Simulation summary

Be3Zn3S4Se2 [Cm, monoclinic] by GLLB-SC -> effective mass of electrons 0.24 mₑ
PrTl3 [Pm-3m, cubic] by PBE (remark: not the ground state) -> C12 30.28 GPa, C44 27.82 GPa, largest local spin magnetic moment μ_spin 2.171 Bohr magnetons, ν_VRH 0.269, polycrystalline P-wave velocity 2.550 km s⁻¹, transverse sound velocity vt of the polycrystalline aggregate 1.433 km s⁻¹
HfZrO4 [I41/a] by LDA (remark: doubtful: it includes the strain energy of another functional's geometry) -> energy per atom referenced to the Pban structure -0.490 meV/atom
Si2CO6 [C2, monoclinic] by LDA -> E_form -2.39 eV per atom
Sr2TiSnO6 [P4/mmm] by SCAN (remark: doubtful: it includes the strain energy of another functional's geometry) -> E_form -3.02 eV per atom
W2Mo2GeSi7 [P4mm, tetragonal], +2.4% (001) biaxial strain, out-of-plane dimension fixed by r2SCAN (remark: doubtful) -> E_strain 24.35 meV/atom
TaSi3C4 [P3m1, trigonal] by GFN1-xTB (tight binding) -> B0 179 GPa
beta-diniobium nitride [P-31m, trigonal] by PBEsol -> volume per atom 13.2 Å^3/atom